First-principles data

AM05 predicts that SrAg3Al2 (P6/mmm) (+3% uniaxial strain along [0001], other dimensions held) (remark: doubtful) has an energy relative to the unstrained cell of 7.487 meV/atom.

PBEsol predicts that InAl3P2SbAs (Cm) has a volume of 24.2 Å³ per atom.

PET-OMat-S+D3(BJ) (machine-learned potential) predicts that C₈H₈Br₄ (P2₁/c) (at 2 GPa) (remark: without LO-TO splitting) has a highest zone-center phonon frequency of 3056 cm⁻¹.

LDA predicts that NaHg₂GaS₄ (I4̄2m) (+0.75% biaxial strain in the (001) plane) has a computed smallest direct gap of 0.769 eV.

SevenNet-0 (machine-learned potential) predicts that β-Al2TiO5 (Cmcm) (+2.4% biaxial strain in the (001) plane, other dimensions held) has an energy relative to the unstrained cell of 16.25 meV/atom and a mean in-plane stress, positive in tension of 9.790 GPa.

PBEsol predicts that V₂FePt₉ (P4/mmm) has a net magnetic moment of 0.53 μB per atom.

MACE-MPA-0+D3(BJ) (machine-learned potential) predicts that Zn₆S₂Te₃Se (P1) (at 1 GPa) has a volume of 23.7 Å³ per atom.

HSE06 predicts that Al₄B₂N₂As₃P (P1) has a longest distance from B to its first shell of neighbours of 1.550 Å.

HSE06 gives tetragonal BaWO₄ (+2% biaxial strain in the (100) plane, other dimensions held) a computed band gap of 6.33 eV.

HSE06 predicts that ZnAl2O4 spinel (Fd-3m) (+1% uniaxial strain along [110], other dimensions held) (remark: doubtful) has a hole mass (harmonic mean over directions) of 1.104 m_e.

LDA predicts that Ta3TeSe5 (Cm) has a computed band gap of 0.00 eV.

r2SCAN gives PdNi₅Te₆Se₂ (R3m) (at 2 GPa) a density of states within about 0.4 eV of the Fermi level of 0.572 states/eV per atom.